compound  system  method  remark  result
the aqueous reaction H2O2 + Si(OH)3(AsH2) → H2O + Si(OH)3(OAsH2)  undissociated molecules at 1 mol/L in pure water, no explicit solvent  PBE0-D3(BJ)/SMD//B3LYP-D4  checked against only a few measurements  reaction Gibbs energy ΔrG at 25 °C -377.6 kJ mol⁻¹
the aqueous reaction H2O2 + SiF3(SiH2OH) → H2O + SiF3(OSiH2OH)  undissociated molecules at 1 mol/L in pure water, no explicit solvent  DLPNO-CCSD(T)/CBS//B3LYP-D4 plus ωB97M-V/SMD solvation  checked against only a few measurements  reaction Gibbs energy ΔrG at 25 °C -585.9 kJ mol⁻¹
reaction H2O + GeH2(OH)(GeH3) → H2 + GeH(OH)2(GeH3) in aqueous solution  1 M undissociated species in pure water, implicit solvent only  PBE0-D3(BJ)/SMD//B3LYP-D4  checked against only a few measurements  reaction Gibbs energy ΔrG at 25 °C -15.1 kJ mol⁻¹
reaction Si(OH)(CH3)3 + HF → SiF(CH3)3 + H2O in aqueous solution  1 M undissociated species in pure water, implicit solvent only  r2SCAN-D4/SMD//B3LYP-D4  checked against only a few measurements; the continuum hydrates HF too weakly  reaction Gibbs energy ΔrG at 25 °C -46.2 kJ mol⁻¹
reaction HF + GeF(OH)2(OSiH3) → SiH3(OH) + GeF2(OH)2 in aqueous solution  1 M undissociated species in pure water, implicit solvent only  LC-ωPBE-D3(BJ)/SMD//B3LYP-D4  checked against only a few measurements; the continuum hydrates HF too weakly  reaction Gibbs energy ΔrG at 25 °C -15.0 kJ mol⁻¹
reaction of Si(OH)(NH2)3 with H3PO4 in aqueous solution to form NH3 and Si(OH)(NH2)2(OP(O)(OH)2)  1 M undissociated species in pure water, implicit solvent only  ωB97M-V/SMD//B3LYP-D4  checked against only a few measurements  reaction Gibbs energy ΔrG at 25 °C -73.8 kJ mol⁻¹; ΔE_elec of reaction -87.3 kJ mol⁻¹
process HF + SiF3(OB(OH)2) → SiF4 + B(OH)3 in the aqueous phase  1 M undissociated species in pure water, implicit solvent only  ωB97M-V/C-PCM//B3LYP-D4  ωB97M-V favors borates' fluorination far too much, to judge by measurements  reaction Gibbs energy ΔrG at 25 °C -23.2 kJ mol⁻¹
process H2O2 + Sn(OH)3(OIn(OH)2(H2O)) → Sn(OH)3(OOH) + In(OH)3(H2O) in the aqueous phase  1 M undissociated species in pure water, implicit solvent only  PBE0-D3(BJ)/SMD//B3LYP-D4  checked against only a few measurements  reaction Gibbs energy ΔrG at 25 °C 21.5 kJ mol⁻¹
reaction CH3C(O)OOH + GeH(GeH3)2(SiH3) → CH3COOH + GeH(GeH3)2(OSiH3) in aqueous solution  1 M undissociated species in pure water, implicit solvent only  PBE0-D3(BJ)/SMD//B3LYP-D4  checked against only a few measurements  reaction Gibbs energy ΔrG at 25 °C -394.4 kJ mol⁻¹
reaction HF + SiH2F(SiH3) → SiH2F2 + SiH4 in aqueous solution  1 M undissociated species in pure water, implicit solvent only  LC-ωPBE-D3(BJ)/SMD//B3LYP-D4  checked against only a few measurements; the continuum hydrates HF too weakly  reaction Gibbs energy ΔrG at 25 °C -132.2 kJ mol⁻¹
aqueous reaction H2O + Si(OH)3(OSiF(OSi(OH)3)2) → Si(OH)4 + Si(OH)3(OSiF(OH)(OSi(OH)3))  1 M undissociated species in pure water, implicit solvent only  DLPNO-CCSD(T)/CBS//B3LYP-D4 plus ωB97M-V/SMD solvation  checked against only a few measurements  reaction Gibbs energy ΔrG at 25 °C 10.1 kJ mol⁻¹
the aqueous reaction CH3C(O)OOH + SnH3(SiH3) → CH3COOH + SnH3(OSiH3)  undissociated molecules at 1 mol/L in pure water, no explicit solvent  r2SCAN-D4/SMD//B3LYP-D4  checked against only a few measurements  reaction Gibbs energy ΔrG at 25 °C -406.8 kJ mol⁻¹
the aqueous reaction HOOCCOOH + Zn(OH)(OSn(OH)3)(H2O)2 → Zn(OH)(OC(O)(C(O)(OH)))(H2O)2 + Sn(OH)4  undissociated molecules at 1 mol/L in pure water, no explicit solvent  PBE0-D3(BJ)/SMD//B3LYP-D4  checked against only a few measurements  reaction Gibbs energy ΔrG at 25 °C -75.3 kJ mol⁻¹
reaction H2O2 + Si(OH)(SiH3)2(OSiH3) → H2O + Si(OH)(SiH3)(OSiH3)2 in aqueous solution  1 M undissociated species in pure water, implicit solvent only  ωB97M-V/C-PCM//B3LYP-D4  checked against only a few measurements  reaction Gibbs energy ΔrG at 25 °C -548.1 kJ mol⁻¹
formation of SiF(OH)2(OS(O)2(OH)) and SiH3(OH) from H2SO4 and SiF(OH)2(OSiH3) in water  1 M undissociated species in pure water, implicit solvent only  r2SCAN-D4/SMD//B3LYP-D4  checked against only a few measurements  reaction Gibbs energy ΔrG at 25 °C 28.7 kJ mol⁻¹
reaction CH3C(O)OOH + Si(OH)(GeH3)2(SiH3) → CH3COOH + Si(OH)(GeH3)2(OSiH3) in aqueous solution  1 M undissociated species in pure water, implicit solvent only  DLPNO-CCSD(T)/CBS//B3LYP-D4 plus ωB97M-V/SMD solvation  checked against only a few measurements  reaction Gibbs energy ΔrG at 25 °C -527.4 kJ mol⁻¹
reaction of [GeF5]⁻ with H2O in water to give [GeF4(OH)]⁻ and HF  1 M undissociated species in pure water, implicit solvent only  r2SCAN-D4/SMD//B3LYP-D4  checked against only a few measurements; the continuum hydrates HF too weakly  reaction Gibbs energy ΔrG at 25 °C 25.1 kJ mol⁻¹
process HCl + Hf(OH)3(OAl(OH)2(H2O)) → Al(OH)3(H2O) + HfCl(OH)3 in the aqueous phase  1 M undissociated species in pure water, implicit solvent only  ωB97M-V/SMD//B3LYP-D4  checked against only a few measurements  reaction Gibbs energy ΔrG at 25 °C -29.5 kJ mol⁻¹; ΔE_elec of reaction -14.1 kJ mol⁻¹
reaction H2O + Ge(SiH3)4 → Ge(OH)(SiH3)3 + SiH4 in aqueous solution  1 M undissociated species in pure water, implicit solvent only  PBE0-D3(BJ)/SMD//B3LYP-D4  checked against only a few measurements  reaction Gibbs energy ΔrG at 25 °C 32.1 kJ mol⁻¹
the aqueous reaction B(OH)2(NHBH2) + H3PO4 → BH2(NH2) + P(O)(OH)2(OB(OH)2)  undissociated molecules at 1 mol/L in pure water, no explicit solvent  DLPNO-CCSD(T)/CBS//B3LYP-D4 plus ωB97M-V/SMD solvation  checked against only a few measurements  reaction Gibbs energy ΔrG at 25 °C -27.8 kJ mol⁻¹
aqueous reaction H14F2Si10 (SMILES F[Si]1(F)[SiH]2[SiH2][SiH]3[SiH2][SiH]([SiH2]2)[SiH2][SiH]1[SiH2]3) + H2O → H16F2OSi10 (SMILES O[Si](F)(F)[SiH]1[SiH2][SiH]2[SiH2][SiH2][SiH2][SiH]([SiH2]2)[SiH2]1)  1 M undissociated species in pure water, implicit solvent only  PBE0-D3(BJ)/SMD//B3LYP-D4  checked against only a few measurements  reaction Gibbs energy ΔrG at 25 °C -61.2 kJ mol⁻¹
the aqueous reaction H2SO4 + SiF2(OH)(OSiH3) → SiF2(OH)(OS(O)2(OH)) + SiH3(OH)  undissociated molecules at 1 mol/L in pure water, no explicit solvent  ωB97M-V/SMD//B3LYP-D4  checked against only a few measurements  reaction Gibbs energy ΔrG at 25 °C 39.0 kJ mol⁻¹; ΔE_elec of reaction 38.7 kJ mol⁻¹
the aqueous reaction H2O2 + Si(GeH3)4 → H2O + Si(GeH3)3(OGeH3)  undissociated molecules at 1 mol/L in pure water, no explicit solvent  PBE0-D3(BJ)/SMD//B3LYP-D4  checked against only a few measurements  reaction Gibbs energy ΔrG at 25 °C -377.5 kJ mol⁻¹
reaction Si(CH3)(OSiH3)3 + H2O2 → Si(CH3)(OOH)(OSiH3)2 + SiH3(OH) in aqueous solution  1 M undissociated species in pure water, implicit solvent only  LC-ωPBE-D3(BJ)/SMD//B3LYP-D4  checked against only a few measurements  reaction Gibbs energy ΔrG at 25 °C 33.8 kJ mol⁻¹
reaction H2O + GeH(SiH3)3 → GeH(OH)(SiH3)2 + SiH4 in aqueous solution  1 M undissociated species in pure water, implicit solvent only  ωB97M-V/SMD//B3LYP-D4  checked against only a few measurements  reaction Gibbs energy ΔrG at 25 °C 6.5 kJ mol⁻¹; ΔE_elec of reaction 24.3 kJ mol⁻¹
the aqueous reaction H2O + Ge(OH)(GeH3)2(SiH3) → GeH4 + Ge(OH)2(GeH3)(SiH3)  undissociated molecules at 1 mol/L in pure water, no explicit solvent  r2SCAN-D4/SMD//B3LYP-D4  checked against only a few measurements  reaction Gibbs energy ΔrG at 25 °C -10.1 kJ mol⁻¹
aqueous reaction H3PO4 + Ga(OH)2(OGa(OH)2(H2O))(H2O) → P(O)(OH)2(OGa(OH)2(H2O)) + Ga(OH)3(H2O)  1 M undissociated species in pure water, implicit solvent only  DLPNO-CCSD(T)/CBS//B3LYP-D4 plus ωB97M-V/SMD solvation  checked against only a few measurements  reaction Gibbs energy ΔrG at 25 °C -1.0 kJ mol⁻¹
solution-phase process SiF3(N(SiH3)2) + H2O → SiF3(OH) + SiH3(NHSiH3) (solvent: water)  1 M undissociated species in pure water, implicit solvent only  PBE0-D3(BJ)/SMD//B3LYP-D4  checked against only a few measurements  reaction Gibbs energy ΔrG at 25 °C -36.5 kJ mol⁻¹
process NH2OH + Ge(OH)3(OGe(OH)3) → Ge(OH)3(ONH2) + Ge(OH)4 in the aqueous phase  1 M undissociated species in pure water, implicit solvent only  ωB97M-V/SMD//B3LYP-D4  checked against only a few measurements  reaction Gibbs energy ΔrG at 25 °C 6.5 kJ mol⁻¹; ΔE_elec of reaction 16.2 kJ mol⁻¹
reaction of [B(OH)3(OOH)]⁻ with H2O2 in water to give [B(OH)2(OOH)2]⁻ and H2O  1 M undissociated species in pure water, implicit solvent only  ωB97M-V/SMD//B3LYP-D4  checked against only a few measurements  reaction Gibbs energy ΔrG at 25 °C -10.0 kJ mol⁻¹; ΔE_elec of reaction -20.3 kJ mol⁻¹
process H2O + Sn(OH)3(OSi(OH)3) → Si(OH)4 + Sn(OH)4 in the aqueous phase  1 M undissociated species in pure water, implicit solvent only  r2SCAN-D4/SMD//B3LYP-D4  checked against only a few measurements  reaction Gibbs energy ΔrG at 25 °C -7.1 kJ mol⁻¹
reaction H2O2 + Ga(OH)2(NH2)(H2O) → Ga(OH)2(ONH2)(H2O) + H2O in aqueous solution  1 M undissociated species in pure water, implicit solvent only  r2SCAN-D4/SMD//B3LYP-D4  checked against only a few measurements  reaction Gibbs energy ΔrG at 25 °C -75.6 kJ mol⁻¹